Simulation summary

Crystal & Space group & Method & Result \\
\hline
ErGa2 & P6/mmm & r²SCAN & density of states at the Fermi energy 0.34 per eV per atom \\
SrB2S4 & I4/m & r²SCAN & energy offset between the first and second valence bands 0.00 eV \\
Co3RuAl4 & P4/mmm & r²SCAN & formation enthalpy -0.57 eV/atom \\
NH4Eu(SO4)2 & P21/c & HSE06 & calculated E_gap 2.82 eV \\
UWB4 & Pbam & r²SCAN & average Bader charge of U 1.62 e; average Bader charge of W 0.79 e; average Bader charge of B -0.60 e \\
Tl2CuHgBr6 & C2/m & r2SCAN+U+rVV10 & formation enthalpy -0.67 eV/atom \\
Co2PdSe4 & Fd-3m & r²SCAN & free-carrier plasma energy without interband screening 2.70 eV; lowest plasmon energy ħω_pl 5.01 eV; percentage of solar radiation absorbed by an opaque slab 50 %; visible light transmittance of a 10 nm film 25 %; ⟨ε_2^inter⟩ (800–2500 nm) 22 \\
LaAlSn & I41md & r²SCAN & wavelength at the reflectance minimum 550 nm; reflectivity at the dip 42 % \\